First-principles data

crystal, system, theory, remark, result
Sn substitutional for Al at the θ-CuAl2 (211) twin boundary, "substituting on the most open Al site, one solute atom per 0.74 nm²", DFT (r2SCAN), not checked against measurements, E_seg vs. substitutional solute in bulk CuAl2 (E_seg < 0: segregation favored) -0.12 eV
Cl substituting for Cu at the metastable form of the coincidence interface of Al-terminated θ-CuAl2(001) with N-terminated WC-type TaN(0001), "substituting for Cu 1.8 Å from the interface plane, one solute atom per 1.08 nm², matched at 3:15 surface cells, rotated by 15°, TaN strained by 0.1% and -3.7%", DFT (r2SCAN), "not checked against measurements; an idealized interface, with no sites tried inside the TaN; the clean interface may be only metastable; a lower structure may exist; the solute relaxes over 1 Å off that site", E_seg vs. substitutional solute in bulk CuAl2 (E_seg < 0: segregation favored) -1.30 eV
Si substituting for Al at the coincidence interface of Al-terminated θ-CuAl2(001) with two sheets of graphene, "substituting on the most open Al site, one solute atom per 1.08 nm², matched at 3:20 surface cells, rotated by 15°, graphene strained by 3.5% and -0.4%", r2SCAN+rVV10, "not checked against measurements; an idealized interface, with no sites tried inside the graphene", E_seg vs. substitutional solute in bulk CuAl2 (E_seg < 0: segregation favored) -0.26 eV
Al substituting for Cu at the coincidence interface of Al-terminated θ-CuAl2(001) with O-terminated α-quartz SiO2(0001), "substituting for Cu 2.1 Å from the interface plane, one antisite atom per 1.08 nm², matched at 3:5 surface cells, rotated by 15°, SiO2 strained by 3.5% and -0.4%", DFT (r2SCAN), "not checked against measurements; an idealized interface, with no sites tried inside the SiO2; the partner has distorted", E_seg vs. substitutional solute in bulk CuAl2 (E_seg < 0: segregation favored) -0.13 eV
S substituting for Al at the coincidence interface of Al-terminated θ-CuAl2(001) with Ti(0001), "one solute atom per 1.08 nm², matched at 3:15 surface cells, rotated by 15°, Ti strained by 0.1% and -3.6%", DFT (r2SCAN), "not checked against measurements; an idealized interface, with no sites tried inside the Ti; the partner has distorted; a lower, rearranged form isn't counted; the host has moments that may be an artifact; the interface was relaxed in a higher electronic state; the solute relaxes over 1 Å off that site", energy of the solute at its most stable segregation site minus that on a substitutional site in bulk CuAl2 -1.77 eV